Computed values

Q: What does r2SCAN+rVV10 give for La6S3Se2Te (C2/m, monoclinic)?
A: The formation energy is -2.29 eV per atom.

Q: What does r2SCAN+rVV10 give for Br6Fr2Po (Fm-3m, cubic)?
A: The formation energy is -1.31 eV per atom.

Q: What does r²SCAN give for Ge3Ir4La2Zn (P-4m2, tetragonal)?
A: The formation energy is -0.82 eV per atom.

Q: What does r2SCAN+rVV10 give for As6Bi2Sn3 (R3m, rhombohedral)?
A: The formation energy is -0.02 eV per atom.

Q: What does r²SCAN give for V2CrCoIr2Al2 (P-4m2)?
A: The formation energy is -0.63 eV per atom.

Task: estimate the r2SCAN+rVV10 result for Ac2BiI2 (R-3m, rhombohedral).
Answer: formation energy -1.50 eV per atom

Q: What does r²SCAN give for PtRuSi2Y (I-4m2, tetragonal)?
A: The formation energy is -1.09 eV per atom.

Q: What does r²SCAN give for PPtSi (Pbca, orthorhombic)?
A: The formation energy is -0.61 eV per atom.

Task: estimate the r2SCAN+U result for CoF6Fr2 (Fm-3m, cubic).
Answer: formation energy -2.48 eV per atom

Task: estimate the r2SCAN+rVV10 result for H6N4O4Pt (C2/m, monoclinic).
Answer: formation energy -0.44 eV per atom

Task: estimate the r²SCAN result for filled skutterudite As12Fe4Pr.
Answer: formation energy -0.30 eV per atom

Q: What does r²SCAN give for Ag3Al2Au3 (P-62m, hexagonal)?
A: The formation energy is -0.23 eV per atom.